PbVF6 (Fm-3m), element: K by the filling of voids (a learned potential's choice of filling) -> number of K atoms inserted per formula unit 1